compound & symmetry & method & ΔE$_f$ [eV atom⁻¹] \\
\hline
Bi2PdHfO6 & R-3m & r2SCAN+rVV10 & -1.71 \\